Simulation summary

At the r²SCAN level, In-site Cd adjacent to In-site Si in zinc blende InP (F-43m) (charge 0, Cs symmetry, local vibrational mode: the 2nd highest of 8 found about its light atoms) (remark: further local modes may be missing) shows a proportion of the vibrational mode's kinetic energy localised on the silicon of the defect of 0.58, a kinetic energy fraction of the mode localized on a P neighbor at 2.31 Å from the defect Si of 0.22, a fraction of the mode's kinetic energy on a P atom 2.32 Å from the defect's Si atom (larger fraction of 2 such atoms) of 0.09, a fraction of the mode's kinetic energy on a P atom 2.32 Å from the defect's Si atom (smaller fraction of 2 such atoms) of 0.07 and a vibration angle of the defect's Si atom from a ⟨100⟩ direction of 26 degrees.